First-principles data

Compound  Symmetry  Case  Functional  Remark  ⁹¹Zr anisotropic hyperfine coupling constant b (A∥ = a + 2b) [MHz]
monoclinic zirconium dioxide  P21/c  beryllium replacing zirconium, charge -1, spin 1/2, about C1 symmetry, nucleus: Zr with 7 O at 2.03 to 2.38 Å, 2.12 Å from the atom with the most spin  HSE06  this charge is never the stable one; the isotropic part lacks core polarization  -1.05